According to HSE06, Cr2MnMo3V6 (space group Cmmm, orthorhombic) (+2.4% [010] uniaxial strain) has a calculated band gap of 0.0 eV.
According to DD-PBE0, CaCs2Te2 (space group Ibam, orthorhombic) has a calculated band gap of 3.8 eV.
At the r²SCAN+D3(BJ)-ATM level, Ga3ScZn2O8 (space group R-3m, rhombohedral) shows a calculated band gap of 3.3 eV.
According to r²SCAN0, AlGaLi2Se2S2 (space group C2, monoclinic) has a calculated band gap of 4.2 eV.
According to HSE06, TaGeSi (space group I4mm) has a calculated band gap of 0.0 eV. Experiment gives TaGeSi (phase not stated) a band gap of 0 eV (metallic, no gap).
According to LDA (VWN), Lu2InS (space group R-3m) has a calculated band gap of 0.0 eV.
According to HISS, Ga2Ru2Ge (space group P-3m1, trigonal) has a calculated band gap of 0.0 eV.
At the PBEsol level, AlB2-type MnB2 (space group P6/mmm, hexagonal) (+1.5% [1-100] uniaxial strain) shows a calculated band gap of 0.0 eV. As measured, unstrained MnB2 (P6/mmm) has a band gap of 0 eV (a metal, no gap).
According to r2SCAN, CuO (space group P42/mmc, tetragonal) ((100) biaxial strain, ε = +4.5%) has a calculated band gap of 0.0 eV.
At the LDA (VWN) level, Pt3Se4TeS (space group Cm, monoclinic) shows a calculated band gap of 0.0 eV.
According to MVS, TlInS (space group Cmcm) has a calculated band gap of 0.0 eV.
According to HSE06, BiMg2AsO6 (space group Cmcm, orthorhombic) has a calculated band gap of 4.9 eV.
According to PBEsol0+SOC, Zn3Hg2Pb2Te7 (space group R3m, rhombohedral) has a calculated band gap of 1.3 eV.
According to GW (G0W0 from HSE06), Al2PSb (space group Cm) (on the lattice of Ga2PSb) has a calculated band gap of 1.7 eV.
At the r2SCAN level, VTiN2 (space group C2/m, monoclinic) shows a calculated band gap of 0.0 eV.
According to r2SCAN, SnCd2SiAs4 (space group I-4, tetragonal) has a calculated band gap of 0.5 eV.